Calculated properties

Task: estimate the DFT (r2SCAN) result for Gd3Ag3GeSi2 in P-62m.
Answer: average volume per atom 20.7 Å3/atom

Q: What does DFT (r2SCAN) give for Mn2Pd5Sb in Pbam?
A: The average volume per atom is 15.8 Å3/atom.